First-principles data

We ran r2SCAN+rVV10 on RbKLi2O2 (space group P4/nmm, tetragonal) and found that its net spin moment is 0.0 μB/atom.